DFT results

According to r2SCAN+rVV10, a freestanding (110)-oriented tetragonal Hf0.5Zr0.5O2 (P42/nmc) thin film with a thickness of 8 cation layers (hkl relative to a 3.6 Å × 3.6 Å × 5.2 Å cell, alternating Hf and Zr cation planes, each surface covered with 2 H2O per 26 Å² cell) (remark: not checked against measurements; it may have no barrier to the lower form; only metastable) has a mean cation Bader charge in cation layer 1 (counted from the surface, mean of both faces) of 2.70 e, a mean cation Bader charge in cation layer 2 (counted from the surface, mean of both faces) of 2.67 e, a mean cation Bader charge in cation layer 3 (counted from the surface, mean of both faces) of 2.68 e and a mean cation Bader charge in cation layer 4 (counted from the surface, mean of both faces) of 2.68 e.
According to LAK on r2SCAN geometries, an O atom (bonded to 2 Ga and 1 Zn; 3.10 Å from the defect) at interstitial H (charge +1; as a hydroxyl; nearest metals Ga at 2.3 Å, Zn at 2.5 Å, Zn at 2.7 Å, In at 2.8 Å and In at 3.5 Å) in a-InGaZnO4 (cooling rate 270 K/ps) (remark: such values missed their lab check; a learned potential made the glass; includes a lasting rearrangement of the glass) has a quadrupole coupling C_Q of ¹⁷O of 4.78 MHz.
At the r2SCAN+rVV10 level, monoclinic (P21/c) Hf0.5Zr0.5O2 with La on 6.25% of the cation sites and compensating vacancies on 1.56% of the O sites (stress-free, one quasi-random Hf15Zr15La2O63 cell) shows a mean Bader charge of La of 2.14 e, a mean Bader charge of Hf of 2.72 e, a mean Bader charge of Zr of 2.68 e and a mean Bader charge of O of -1.35 e.
At the transition-state theory with Eckart tunneling on r2SCAN-D4//ωB97X-D3(BJ) level, the gas-phase reaction WCl5 + HOSiH2OSiH2OH → W(OSiH2OSiH2OH)Cl4 + HCl (second reactant: a molecular model of a pair of neighbouring silanols; surface modeled: silica) (remark: not checked against measurements; a proton relay through the neighboring OH wasn't searched, and can be far lower; overstated, as the saddle lies below the reactants; strong spin-orbit coupling is left out) shows a log10 of the rate constant in cm³ molecule⁻¹ s⁻¹ (100 °C, high-pressure limit) of -13.1, a log10 of the rate constant in cm³ molecule⁻¹ s⁻¹ (200 °C, high-pressure limit) of -13.7, a log10 of the rate constant in cm³ molecule⁻¹ s⁻¹ (300 °C, high-pressure limit) of -14.1 and a log10 of the rate constant in cm³ molecule⁻¹ s⁻¹ (400 °C, high-pressure limit) of -14.3.
According to r2SCAN, an O atom (bonded to 3 In and 1 Zn; 3.91 Å from the defect) at an O vacancy (charge 0; the missing O was bonded to 3 In; nearest metals In at 2.0 Å, In at 2.1 Å, In at 2.3 Å, In at 2.9 Å and Zn at 3.2 Å) in amorphous mixed oxide of indium, gallium and zinc in the atomic proportions 10:1:1 (remark: not checked against measurements; a learned potential made the glass; it may ionize in a larger cell; with the core hole its sign may differ) has an initial-state O 1s binding-energy shift (relative to its element's mean in the defect-free film) of 0.11 eV and an initial-state O 1s binding-energy shift (relative to the same atom without the defect) of 0.00 eV.
According to ωB97M-V//ωB97X-D3(BJ), gaseous Rh(PF3) (name: (trifluorophosphine)rhodium) has a ground-state spin multiplicity of 2.
At the r2SCAN-D4/SMD//B3LYP-D4 level, aqueous Si-O scission with the H3PO4/H3O⁺ pair as the etchant (Si(OSiH3)3-OH cluster for SiO2) (microsolvated by 3 additional H2O, c(preassociated etchant) = 1 mol/L, associative path) (remark: this method missed its lab check) shows a Gibbs energy of the reactant complex relative to the separated reactants (25 °C) of 18.2 kJ/mol, a Gibbs energy of the first transition state relative to the separated reactants (Si-O forms and H transfer, 25 °C) of 57.9 kJ/mol, a Gibbs energy of the intermediate relative to the separated reactants (adduct, 25 °C) of 57.4 kJ/mol and a Gibbs energy of the product complex relative to the separated reactants (25 °C) of 7.0 kJ/mol.
According to r2SCAN+rVV10, the 180° domain wall on (10-10) in wurtzite ZnO (the zigzag inversion boundary IDB*, at -1% biaxial strain across the polar axis) (remark: this method missed its lab check) has an expansion across the wall of 7 pm.